Formula	Symmetry	System	Functional	Remark	Electron effective mass [m_e]	experiment
Mg2In2O5	P63/mmc	-	SCAN	-	0.27	-
Br<sub>2</sub>CSe<sub>4</sub>	Pna2<sub>1</sub>, #33	-0.75% uniaxial strain along [010]	r²SCAN+D3(BJ)	doubtful: it relaxed to a cell whose proportions differ from the given one's by over 8%	0.52	-
AlGa<sub>7</sub>S<sub>3</sub>Se<sub>5</sub>	P3m1, #156	+6.75% shear strain between [1-100] and [11-20]	r²SCAN+D3(BJ)	-	0.53	-
beta-Ga<sub>2</sub>Se<sub>3</sub>	-	-2% uniaxial strain along [001]	GGA-PBEsol	-	0.13	-
Ag2HgSiSeTe3	Cm	-	MVS	-	0.17	-
SnO2	I4/m	-	r²SCAN	-	0.31	SnO2 (P42/mnm): electron mass 0.3 m_e (density-of-states)
Br<sub>2</sub>Cl<sub>4</sub>SeTl<sub>2</sub>	I4/mmm, #139	+3% biaxial strain in the (001) plane	LDA	-	0.54	-
HfO<sub>3</sub>Zn	R-3, #148	-	HLE17	-	1.93	-
3R-CuLaO<sub>2</sub>	-	+3% biaxial strain in the (11-20) plane	HSE06	-	0.75	-
delta-GaSe	-	+3.6% shear strain between [11-20] and [0001]	rev-vdW-DF2	-	0.10	unstrained GaSe (phase not stated): electron mass 0.17 m_e (in the basal plane, direct-gap conduction band minimum)
low cristobalite (O<sub>2</sub>Si)	-	+3% shear strain between [001] and [110]	r²SCAN	-	0.53	O2Si (amorphous): electron mass 0.5 m_e (film, tunnelling effective mass, thermally grown thin oxide, Fowler-Nordheim tunnelling)
Al<sub>3</sub>AsGaP<sub>3</sub>	Pm, #6	-	rSCAN	-	0.35	-
Al<sub>4</sub>As<sub>3</sub>GaN<sub>2</sub>	I-4m2, #119	-	r²SCAN+D3(BJ)	-	0.23	-
AsBr2F	No. 8	lattice fixed to that of AsFCl2	rev-vdW-DF2	doubtful	0.72	-
SbAlO3	Cm	-	GGA-PBEsol	-	0.39	-
Cd<sub>5</sub>Se<sub>7</sub>Zn<sub>2</sub>	R3m, #160	-	optPBE-vdW	-	0.06	-
ZnTa2O6	C2	+2.4% biaxial strain in the (001) plane	r²SCAN	doubtful	1.18	-
ZrTiGe2O8	I-4	+2.4% biaxial strain in the (001) plane	optB88-vdW	doubtful	7.57	-
greenockite (CdS)	-	+1% biaxial strain in the (10-10) plane	rSCAN	-	0.14	unstrained CdS (P63mc): electron mass 0.2 m_e (0 K)
CaO<sub>2</sub>Sr	R-3m, #166	-1% biaxial strain in the (0001) plane	GGA-PBEsol	-	0.52	-
O<sub>8</sub>SnTi<sub>3</sub>	P2, #3	+0.75% uniaxial strain along [100]	r²SCAN	-	1.59	-
CdPb<sub>3</sub>Se<sub>2</sub>Te<sub>2</sub>	R-3m, #166	-0.75% biaxial strain in the (11-20) plane	GGA-PBEsol	-	0.15	-
Al<sub>8</sub>As<sub>4</sub>GaInP<sub>6</sub>	Pm, #6	-0.75% biaxial strain in the (001) plane	r²SCAN	doubtful	0.34	-
CdZrN2	P3m1	-	HSE06	-	0.29	-
BaH<sub>5</sub>RhSr	Imm2, #44	-1.2% uniaxial strain along [100]	EV93	doubtful	0.77	-
CdB2GeO6	R-3	-	TASK	-	0.52	-
SrBi2O4	C2/m	at 1 GPa	r²SCAN+D3(BJ)	-	0.45	-
Ga<sub>3</sub>SSe<sub>2</sub>	P3m1, #156	-	HSE06+D3	-	0.22	-
Ba2SiSSe3	P21/m	-	GLLB-SC	-	0.80	-
Ba2ScBiPb2O9	Cmmm	-	GGA-PBEsol	-	0.47	-
Cd4Pb3S6Se	R3m	-	GGA-PBEsol	-	0.70	-
Ac<sub>2</sub>ClNO	P3m1, #156	-	r²SCAN	-	0.35	-